Simulation summary

Sr$_{2}$PdO$_{3}$ (Immm), fluorine dopant on an oxygen site (F$_\text{O}$) (next to 1 Pd), 1 out of 15 by GGA-PBEsol -> ΔE$_{sub}$ -1.10 eV
HfZrO$_{4}$ (Cmmm), neutral vacancy on the hafnium sublattice (V$_\text{Hf}$), simulation box of 24 atoms by r²SCAN (remark: doubtful) -> net spin magnetic moment per cell 4 μ_B
CaSb$_{2}$(010) slab (P2$_{1}$/m), film thickness 4.3 Å by GGA-PBE -> work function φ 4.09 eV
M'-LuTaO$_{4}$ by GGA-PBEsol -> calculated energy band gap 3.98 eV
Mg$_{4}$PBr$_{5}$ (P$\bar{6}$2m) by PBE0@PBE -> calculated E$_{g}$^dir 3.830 eV
Be3Cu (C2/m), neutral Be vacancy (site 2 of 3), 24-atom cell, Cu-rich by LAK (remark: doubtful: it includes the strain energy of another functional's geometry) -> defect formation enthalpy ΔH$_{f}$ 0.80 eV
CrPtTe2 (P-3m1), (11-20) surface, 6.2 Å film by GGA-PBEsol -> work function φ 4.59 eV
GaS (R3m), sheet, 1 layer by r²SCAN+D3(BJ) -> EA 3.69 eV
RuO2 (P42/mnm), (001) surface, 10.8 Å film by rev-vdW-DF2 -> electronic density of states near the Fermi level (within about 0.2 eV) 0.435 states/eV per atom
wurtzite GeC(10$\bar{1}$0) slab, H-terminated 14.0 Å slab by LDA -> EA 1.88 eV
Cs1 I2 In1 (P-3m1) by GGA-PBEsol (remark: doubtful: it includes the strain energy of another functional's geometry) -> E$_{f}$ -1.08 eV per atom
Fe$_{2}$Mn(0001) slab (P$\bar{3}$m1), film thickness 6.0 Å by MACE-MPA-0 (machine-learned potential) (remark: not the ground state) -> surface formation energy 2.84 J m-2
CaHF (F$\bar{4}$3m), lanthanum dopant on a calcium site (La$_\text{Ca}$), 1 out of 8 by r²SCAN (remark: doubtful: it includes the strain energy of another functional's geometry) -> ΔE$_{sub}$ 1.39 eV
RuNiSi4 (P4/mmm), Pt substituting for Ru, 1 in 4 by r²SCAN (remark: doubtful: it includes the strain energy of another functional's geometry) -> ΔE$_{sub}$ -0.58 eV
Cs3K (Fm-3m) by WC (remark: doubtful: the pseudopotential, basis or grid may have caused an error) -> electronic density of states near the Fermi level (within about 0.4 eV) 0.805 states/eV per atom, mixing energy relative to Cs and K in the Im$\bar{3}$m structure -13.63 meV/atom
KNa$_{5}$Sb$_{2}$ (P3m1) by PET-OMAD-S (machine-learned potential) -> V/N 30.9 Å^3/atom
orthorhombic CsPbBr3 (Pnma), (010) surface, 9.3 Å film by PBEsol+D3 -> ionisation energy 5.81 eV [experiment: CsPbBr3 (Pnma): ionisation energy 5.91 eV (film, UPS)]
ZnCdSeTe (Cm) by PET-MAD-S 1.6 (machine-learned potential) -> V/N 28.6 Å^3/atom
SiAl$_{2}$(10$\bar{1}$0) slab (P$\bar{3}$m1), film thickness 7.4 Å by PBE+D3 -> calculated energy band gap 0.00 eV
NbC(10$\bar{1}$0) slab (P6$_{3}$/mmc), film thickness 8.0 Å by GGA-PBEsol -> average distance from each atom to its closest neighbor 2.166 Å, film thickness (nucleus to nucleus) 6.616 Å, shortest interatomic contact 2.134 Å
In$_{4}$As$_{3}$P (P$\bar{4}$3m), neutral vacancy on the phosphorus sublattice (V$_\text{P}$), simulation box of 32 atoms by HSE (remark: doubtful: the step to a band edge, which was taken from another method's bands, may not hold here) -> calculated energy gap between occupied and unoccupied states 0.000 eV
HfAl (P4/mmm), niobium dopant on a hafnium site (Nb$_\text{Hf}$), doped with 6.25% niobium by LAK -> electronic density of states near the Fermi level (within about 0.4 eV) 0.600 states/eV per atom
SnSi$_{4}$C$_{5}$ (R3m), nitrogen dopant on a carbon site (N$_\text{C}$) (site 3 of 5), doped with 20% nitrogen by PBE+D2 (remark: doubtful) -> net spin magnetic moment per cell 0.232 μ_B, max. atomic spin moment m$_{s}$ 0.028 μ_B
Ge$_{2}$STe(010) slab (Cm), film thickness 4.0 Å by HSE06@PBE -> EA 3.71 eV